Calculated properties

Task: estimate the r2SCAN+SOC result for CsK$_3$O$_5$Sb$_2$ in Cm.
Answer: VB spin splitting 0.00 meV and spin splitting of the conduction band 48 meV

Task: estimate the r2SCAN+SOC result for Na5CuO2(CO3) in Pmm2.
Answer: VB spin splitting 0.00 meV and spin splitting of the conduction band 0.00 meV

Q: What does r2SCAN+SOC give for RbNaZrO3 in C2/c?
A: The VB spin splitting is 0.00 meV, the linear spin-splitting coefficient for holes is 0.00 eV Å, the spin splitting of the conduction band is 0.00 meV and the conduction-band spin-splitting coefficient α is 0.00 eV Å.

Task: estimate the r2SCAN+SOC result for B$_8$O in Pm.
Answer: VB spin splitting 0.00 meV and spin splitting of the conduction band 0.00 meV

Q: What does r2SCAN+SOC give for NaAgMgBr4 in Imma?
A: The VB spin splitting is 0.00 meV, the linear spin-splitting coefficient for holes is 0.00 eV Å, the spin splitting of the conduction band is 0.00 meV and the conduction-band spin-splitting coefficient α is 0.00 eV Å.

Q: What does r2SCAN+SOC give for Ac$_2$N$_2$Se in C2/c?
A: The VB spin splitting is 0.00 meV, the linear spin-splitting coefficient for holes is 0.00 eV Å, the spin splitting of the conduction band is 0.00 meV and the conduction-band spin-splitting coefficient α is 0.00 eV Å.

Task: estimate the r2SCAN+SOC result for I$_4$Nb in Cmc2$_1$.
Answer: VB spin splitting 0.00 meV and spin splitting of the conduction band 6 meV

Task: estimate the r2SCAN+SOC result for CdK$_2$P$_2$Sr in Pmc2$_1$.
Answer: VB spin splitting 5 meV, linear spin-splitting coefficient for holes 0.17 eV Å and spin splitting of the conduction band 0.00 meV